First-principles data

Ge (Fd-3m) with Zn on 1.56% of the Ge sites (6.8×10²⁰ cm⁻³), periodic array of neutral dopants, at the undoped r2SCAN lattice, no spin-orbit coupling, conduction band edge taken at L
functional: TASK on r²SCAN geometries
remark: the same calculation in HSE06 missed its lab check; the band edge that is followed isn't the host's outermost in this method
computed change in the band gap on doping (between the host-like band edges): -0.122 eV

the reaction CH3CH2CH2* → CH3CHCH2* + H* on Al-terminated NiAl(100)
functional: harmonic transition-state theory on RPBE//rev-vdW-DF2
remark: the barrier may be too low, as DFT didn't follow the whole path
log10 of the forward rate constant in s⁻¹ (200 °C): 3.1
log10 of the forward rate constant in s⁻¹ (300 °C): 4.8
log10 of the forward rate constant in s⁻¹ (400 °C): 6.1
log10 of the backward rate constant in s⁻¹ (300 °C, per site at unit coverages): 2.7

monoclinic HfO2 (P2_1/c), oxygen divacancy, 4-fold Hf-coordinated O site (mean distance 2.20 Å) and 4-fold Hf-coordinated O site (mean distance 2.20 Å), total magnetic moment 1 μB for q = -1 and 0 μB for q = -2
functional: DD-r²SCAN
remark: the spin is unsure; a lower electronic state was found; the host also self-traps holes; such values missed their lab check
vertical emission energy if radiative (hole capture at charge -2): 5.21 eV
vertical photoionization energy (hole release from charge -1): 6.49 eV

PtF6 + PH3 → Pt(PH2)F5 + HF (gas-phase protonolysis)
functional: PW6B95-D3(BJ)//ωB97X-D3(BJ)
remark: the same calculation in ωB97M-V missed its lab check on transition metals' reaction enthalpies; a species has a lower, rearranged form; strong spin-orbit coupling is left out; a species is a high-lying triplet, not what would really form
reaction enthalpy at 298 K: -228.6 kJ/mol

NH2/NH-terminated β-Si3N4(0001) (6.0 and 6.0 nm⁻², respectively), reaction B-N-H* + BCl3 → B-N-BCl2* + HCl (next cycle's ligand exchange; following N-H* + BCl3 → N-BCl2* + HCl and then N-BCl2* + NH3 → N-BCl(NH2)* + HCl and then N-BCl(NH2)* + NH3 → N-B(NH2)2* + HCl; the grafted B is bonded to one NH of the surface), in-plane supercell area of 1.50 nm²
functional: HSE06-D3(BJ)//r²SCAN+rVV10
remark: r2SCAN+rVV10 missed its lab check on barriers
activation barrier (from the adsorbed state): 0.35 eV
transition-state energy (relative to the separated reactants): -1.30 eV
reverse barrier (from the adsorbed products): 0.25 eV
overall barrier (largest rise from any state to a later one, desorption included): 0.93 eV

interstitial H near the interface of pseudomorphic In0.5Ga0.5P on GaAs(001), 7.1 Å into the GaAs from interface 1, bonded to 1 As + 1 Ga at charge +1, bonded to 1 Ga at charge -1
functional: hybrid DFT (HSE06)
remark: one site in one model; a metastable level; this method missed its lab check
transition level above valence band of GaAs (+1/0): 1.23 eV
transition level below conduction band of GaAs (+1/0): 0.01 eV
transition level above valence band of In0.5Ga0.5P (+1/0): 1.59 eV
transition level below conduction band of In0.5Ga0.5P (+1/0): 0.17 eV
transition level above valence band of GaAs (0/-1): 0.38 eV
transition level below conduction band of GaAs (0/-1): 0.87 eV

V_O with 2 added F near the a-HfO2/a-SiO2 interface, 2.7 angstroms inside the HfO2 (amorphous) from interface 1
functional: hybrid DFT (HSE06)
remark: one site in one model; a metastable level; involves a charge at which the stack's own anions bond to each other; this method missed its lab check
transition level above valence band of amorphous HfO2 (+2/+1): 2.42 eV

hydroxylated α-cristobalite SiO2(101) (single silanols, 4.9 OH/nm²), reaction O-Sc(C5H5)2* + H2O → O-Sc(C5H5)(OH)* + CpH (co-reactant's ligand exchange; following O-H* + ScCp3 → O-Sc(C5H5)2* + CpH; the grafted Sc is bonded to one O and one OH of the surface), in-plane supercell area of 1.63 nm²
functional: HSE06-D3(BJ)//r²SCAN+rVV10
computed gap of the thin slab with its surface states (before the step): 4.50 eV
highest occupied level of the slab (before the step, relative to vacuum): -5.90 eV
lowest unoccupied level of the slab (before the step, relative to vacuum): -1.40 eV
computed gap of the thin slab with its surface states (at the transition state): 4.52 eV
computed gap of the thin slab with its surface states (after the step, with any gaseous product gone): 4.99 eV
highest occupied level of the slab (after the step, with any gaseous product gone, relative to vacuum): -6.83 eV

wurtzite AlN (P63mc), Tc on Al's site, charge -1, spin 5/2, about C3v symmetry, nucleus: Al with 4 N at 1.85 to 1.90 Å, 3.07 Å from the atom with the most spin, mean of 3 alike
functional: DD-PBE0 on HSE06 geometries
quadrupole coupling eQVzz/h of ²⁷Al: -3.85 MHz
net spin on the atom (in its Voronoi cell): 0.022 electrons

SiF3CH3(ads) → SiF2CH3(ads) + F(ads) on C54-TiSi2(131) (Si/Ti termination, a < b < c)
functional: r²SCAN+rVV10//rev-vdW-DF2
remark: the same calculation in rev-vdW-DF2 missed its lab check; DFT didn't follow the whole path
activation barrier from the adsorbed reactant: 0.32 eV
energy of the transition state relative to the gas-phase reactant: -0.59 eV

Si2N2O, struck N lattice atom, sinoite-type, a > b > c, coordinated by 3 Si, 200-atom cell, T = 0 K, initial velocity ~3° from directly away from one bonded atom, 60° from a bond vector toward a neighbor, 14° to c, aimed to miss the N atom 2.5 Å ahead by 1.1 Å, one run at a recoil energy of 15.7 eV
functional: r²SCAN molecular dynamics
distance of the struck atom from its site (at 26.46 fs): 2.05 Å
distance of the struck atom from its site (at 41.08 fs): 2.35 Å
distance of the struck atom from its site (at 60.53 fs): 2.58 Å
distance of the struck atom from its site (at 88.12 fs): 2.76 Å
distance of the struck atom from its site (at 130.22 fs): 2.53 Å
distance of the struck atom from its site (at 196.89 fs): 2.64 Å

hexagonal La2O3 (P-3m1), defect pair of zirconium at the lanthanum position and fluorine at the oxygen position, q = +1, S = 1/2, 6-fold coordinated O site with a mean La–O distance of 2.73 Å, approximate C1 symmetry
functional: r²SCAN on HSE06 geometries
net spin on all the F atoms: 0.00 electrons
net spin on all the La atoms: 0.29 electrons
net spin on all the O atoms: 0.41 electrons
net spin on all the Zr atoms: 0.29 electrons

beta-Ga2O3, defect pair of the gallium vacancy and calcium at the gallium position, 4-fold O-coordinated Ga site (mean distance 1.84 Å) and 6-fold O-coordinated Ga site (mean distance 2.00 Å), total magnetic moment 0 μB for q = -2 and 1 μB for q = -3, metastable configuration for q = -2
functional: DFT (r2SCAN)
remark: one charge is never the lowest (negative U); may be a broken-symmetry spin state; the pair isn't bound at some charges; an unsure charge correction; such energies were too low in their lab check
vertical emission energy if radiative (electron capture at charge -2): 1.20 eV

amorphous Ga-Zn-O with Ga:Zn = 1:2, O atom (bonded to 1 Ga and 2 Zn; 3.84 Å from the defect) at an O vacancy (charge 0; the missing O was bonded to 4 Zn; nearest metals Zn at 1.7 Å, Zn at 1.8 Å, Zn at 2.0 Å, Zn at 3.1 Å and Zn at 3.3 Å)
functional: DFT (r2SCAN)
remark: such values missed their lab check; a learned potential made the glass
quadrupole coupling C_Q of ¹⁷O: 4.78 MHz
field-gradient asymmetry η: 0.41

EtCpH adsorbed on Al-terminated Ni2Al3(10-11), EtCpH: 1-ethylcyclopentadiene
functional: RPBE//rev-vdW-DF2
remark: the same calculation in rev-vdW-DF2 missed its lab check
adsorption energy (negative if bound): -0.74 eV
formation energy (against CH4(g) and H2(g)): 7.21 eV

amorphous InGaZnO4 surface with 6.9 OH groups per nm², band of the Si-H stretch of SiH2 bonded to two O (the higher in wavenumber of 2 such; one mode per cell) at the reacting site after the step O-H* + O-SiH3* → (O)2SiH2* + H2 (earlier: SiH3(NiPr2) binds at O-H and loses NiPr2 as HNiPr2), in-plane cell area of 1.2 nm²
functional: DFT (PBEsol)
remark: not checked against measurements; one small patch, and a learned potential made the glass; the product may have lower forms; rough, from few k-points
infrared intensity (per cell, summed over both in-plane directions): 4.1 km/mol